Computed values

| formula | case | functional | result |
|---|---|---|---|
| [MoCl(H2O)5]²⁺ dissolved in water | octahedral, S = 3/2 | ωB97M-V/SMD//B3LYP-D4 with no outer waters | IAO charge on Mo 1.47 e; IAO atomic charge of the chlorine ligand -0.55 e; average net charge per water ligand from IAO population analysis 0.22 e; maximum hydrogen IAO charge 0.451 e; Mo atomic spin density 2.85 |
| aqueous-phase [MoF(OH)3(H2O)2] | distorted octahedral, triplet | ωB97M-V/SMD//B3LYP-D4 with no outer waters | IAO charge on Mo 1.74 e; IAO atomic charge of the fluorine ligand -0.65 e; IAO group charge averaged over the hydroxide ligands -0.47 e; average net charge per water ligand from IAO population analysis 0.16 e; maximum hydrogen IAO charge 0.442 e; Mo atomic spin density 1.87 |
| [MoF3(OH)2(H2O)]⁻(aq) | distorted octahedral, triplet | ωB97M-V/SMD//B3LYP-D4 with no outer waters | IAO charge on Mo 1.79 e; average IAO charge per F ligand -0.68 e; intrinsic atomic orbital (IAO) charge of the aqua ligand 0.14 e; IAO group charge averaged over the hydroxide ligands -0.45 e; maximum hydrogen IAO charge 0.433 e; Mo atomic spin density 1.83 |
| aqueous species MoO3F(OH)²⁻ | distorted trigonal bipyramidal, singlet | ωB97M-V/SMD//B3LYP-D4 with no outer waters | IAO charge on Mo 1.87 e; IAO atomic charge of the fluorine ligand -0.76 e; avg. O(oxo) IAO charge -0.85 e; intrinsic atomic orbital (IAO) charge of the hydroxo ligand -0.57 e; maximum hydrogen IAO charge 0.379 e |
| [Mo(NH2OH)(H2O)5]3+ cation in aqueous media | octahedral, quartet, ligand bound by 1 O on N, protonated at amine N; ligand, in any protonation state: hydroxylamine | ωB97M-V/SMD//B3LYP-D4 with no outer waters | IAO charge on Mo 1.56 e; NH2OH ligand charge (IAO) 0.35 e; average net charge per water ligand from IAO population analysis 0.22 e; maximum hydrogen IAO charge 0.453 e; Mo atomic spin density 2.86 |
| aqueous-phase [MoCl2(OH)(H2O)3] | octahedral, S = 3/2 | ωB97M-V/SMD//B3LYP-D4 with no outer waters | IAO charge on Mo 1.30 e; average IAO charge per Cl ligand -0.63 e; average net charge per water ligand from IAO population analysis 0.18 e; intrinsic atomic orbital (IAO) charge of the hydroxo ligand -0.58 e; maximum hydrogen IAO charge 0.442 e; Mo atomic spin density 2.80 |
| aqueous-phase [MoO2(C4H5O6)(OH)(H2O)] | distorted octahedral, singlet, ligand bound by 1 alcohol OH and 1 carboxyl O, protonated at alcohol O, carboxyl O and coordinated alcohol O; ligand, in any protonation state: L-tartrate | ωB97M-V/SMD//B3LYP-D4 with no outer waters | IAO charge on Mo 1.88 e; intrinsic atomic orbital charge on the L-tartrate ligand -0.42 e; intrinsic atomic orbital (IAO) charge of the hydroxo ligand -0.37 e; intrinsic atomic orbital (IAO) charge of the aqua ligand 0.07 e; avg. O(oxo) IAO charge -0.58 e; maximum hydrogen IAO charge 0.443 e |
| [MoF5(H2O)]⁻(aq) | oct., spin mult. 3 | ωB97M-V/SMD//B3LYP-D4 with no outer waters | IAO charge on Mo 1.90 e; average IAO charge per F ligand -0.62 e; intrinsic atomic orbital (IAO) charge of the aqua ligand 0.18 e; maximum hydrogen IAO charge 0.444 e; Mo atomic spin density 1.78 |
| [MoOF5(OH)]³⁻ in aqueous solution | pentagonal bipyramidal, doublet | ωB97M-V/SMD//B3LYP-D4 with no outer waters | IAO charge on Mo 1.93 e; average IAO charge per F ligand -0.70 e; IAO charge on the oxo ligand -0.91 e; intrinsic atomic orbital (IAO) charge of the hydroxo ligand -0.54 e; maximum hydrogen IAO charge 0.370 e; Mo atomic spin density 0.81 |
| aqueous species MoOF5(OH)²⁻ | singlet complex with a pentagonal-bipyramidal structure | ωB97M-V/SMD//B3LYP-D4 with no outer waters | IAO charge on Mo 2.12 e; average IAO charge per F ligand -0.62 e; IAO charge on the oxo ligand -0.55 e; intrinsic atomic orbital (IAO) charge of the hydroxo ligand -0.47 e; maximum hydrogen IAO charge 0.383 e |
| aqueous [MoO3(C2H2O3)]²⁻ | distorted trigonal bipyramidal, singlet, ligand bound by 1 alcohol O and 1 carboxyl O; ligand, in any protonation state: glycolate | ωB97M-V/SMD//B3LYP-D4 with no outer waters | IAO charge on Mo 1.82 e; intrinsic atomic orbital charge on the glycolate ligand -1.34 e; avg. O(oxo) IAO charge -0.83 e |
| aqueous [MoO2(C3H2O4)(OH)(H2O)]⁻ | distorted octahedral, singlet, ligand bound by 2 carboxyl O; ligand, in any protonation state: malonate | ωB97M-V/SMD//B3LYP-D4 with no outer waters | IAO charge on Mo 1.88 e; intrinsic atomic orbital charge on the malonate ligand -1.36 e; avg. O(oxo) IAO charge -0.61 e; intrinsic atomic orbital (IAO) charge of the hydroxo ligand -0.40 e; intrinsic atomic orbital (IAO) charge of the aqua ligand 0.10 e; maximum hydrogen IAO charge 0.429 e |
| [MoOCl(OH)3(H2O)]⁻(aq) | distorted octahedral, S = 1/2 | ωB97M-V/SMD//B3LYP-D4 with no outer waters | IAO charge on Mo 1.70 e; IAO atomic charge of the chlorine ligand -0.61 e; IAO charge on the oxo ligand -0.61 e; IAO group charge averaged over the hydroxide ligands -0.51 e; intrinsic atomic orbital (IAO) charge of the aqua ligand 0.06 e; maximum hydrogen IAO charge 0.415 e |